Simulation summary

crystal & symmetry & case & functional & remark & result \\
\hline
ordered Sn$_{0.25}$Si$_{0.75}$ & #31 & $\mathrm{V_{Sn}}^{0}$ center, supercell of 32 atoms, under tin-rich conditions & DFT (LDA) & doubtful: it includes the strain energy of another functional's geometry & defect formation energy 3.66 eV \\
Cd2ZnS2Se & P3m1 & - & DFT-PBE & - & lattice constant a 4.122 Å; lattice constant c 10.23 Å; density 4.781 g/cm³; mean distance to the nearest neighbour 2.506 Å; shortest distance between two atoms 2.470 Å \\
NiFeB$_{2}$ & #38 & (010) slab, thickness t = 8.7 Å & DFT-PBE & - & density of states within about 0.2 eV of the Fermi level 0.532 states/eV per atom; spin polarisation near the Fermi level -15.57 %; largest spin moment on one atom 2.037 μB \\
TiNiGe & Pnma & - & MS2 & doubtful: it includes the strain energy of another functional's geometry & energy of formation -0.72 eV/atom \\
Rb$_{2}$N$_{2}$O$_{3}$S$_{3}$ & #6 & - & DFT-PBEsol & - & mean electron mass 1.22 m_e \\
InScYN$_{3}$ & - & (110)-oriented slab, around 10 angstroms thick, outermost yttrium swapped out for gallium & DFT-PBE & - & electron affinity 4.12 eV \\
HfTiN2 & P4/mmm & (110) surface, 4.3 Å film & PET-OMAD-S (machine-learned potential) & - & surface energy 1.37 J/m2 \\
AsSbSeTe$_{2}$ & #5 & $\mathrm{I_{Se}}$ center (next to 2 As and 4 Sb), 1-in-6 replacement & DFT-PBE & - & lattice constant a 7.442 Å; lattice constant b 22.89 Å; lattice constant c 4.187 Å; mean distance from the doped site to its 6 nearest neighbours 3.336 Å; change in volume per atom 5.522 % \\
NiCoTi$_{2}$Si$_{2}$ & #31 & (100) slab, thickness t = 5.5 Å & DFT-PBE & - & mean distance to the nearest neighbour 2.376 Å; distance between the film's outermost nuclei 4.011 Å; shortest distance between two atoms 2.284 Å \\
SiC & #6 & $\mathrm{B_{C}}$ center (site 2 of 6), 1-in-12 replacement & TPSS & - & density of states within about 0.4 eV of the Fermi level 0.042 states/eV per atom \\
fcc Cu & - & - & PW91 & - & density of states within about 0.2 eV of the Fermi level 0.297 states/eV per atom; mean Fermi velocity 10.98 10⁵ m/s \\
ordered Sn$_{0.2}$Si$_{0.8}$C & #160 & $\mathrm{V_{Si}}^{0}$ center (site 2 of 4), cell size N$_{atoms}$ = 30 & DFT-r2SCAN & doubtful: the moment doesn't fit the electron count, so bands are partly filled on this k-mesh & calculated widest gap near the Fermi level 0.612 eV; calculated gap between filled and empty levels 0.000 eV \\